Calculated properties

Calculations on substitutional Cu on the Be site (CuBe) in zinc blende beryllium sulfide in F-43m (in the growth that favours it most) with r2SCAN with HSE06 band edges (remark: further charges may be stable) yield a defect formation energy of the 0 charge state for E_F at the valence band edge of 0.35 eV and a defect formation energy of the -1 charge state for E_F at the valence band edge of 2.42 eV.
With r2SCAN with HSE06 band edges, we obtain for substitutional Al on the Si site (AlSi) in high-barium disilicate (site 8f at 0.24 0.38 0.18, in the growth that favours it most) a defect formation energy of the +1 charge state for E_F at the valence band edge of 2.48 eV, a defect formation energy of the 0 charge state for E_F at the valence band edge of 2.27 eV and a defect formation energy of the -1 charge state for E_F at the valence band edge of 3.94 eV.
With r2SCAN with HSE06 band edges, we obtain for interstitial N (N_{i}) in Be2PN3 in Cmc21 (in the growth that favours it most) a defect formation energy of the -2 charge state for E_F at the valence band edge of 16.20 eV and a defect formation energy of the -3 charge state for E_F at the valence band edge of 21.14 eV.
With r2SCAN with HSE06 band edges, we obtain for substitutional Br on the O site (BrO) in bixbyite indium(III) oxide (in the growth that favours it most) (remark: further charges may be stable) a defect formation energy of the +1 charge state for E_F at the valence band edge of 0.12 eV and a defect formation energy of the 0 charge state for E_F at the valence band edge of 2.69 eV.